DFT results

With GGA-PBEsol, we obtain for a (110)-oriented slab of V$_{4}$WRu (ca. 8 Å thick, outermost ruthenium exchanged for rhodium) a mean distance to the nearest neighbour of 2.509 Å, a height between the outermost atoms of 6.359 Å and a distance from a replaced site to the nearest atom of the rest of the film of 2.471 Å.
Calculations on the (101) surface of Cs2TeI4 [I4/mmm] (12.9 Å film) with HSE06 yield an electron affinity of 2.98 eV.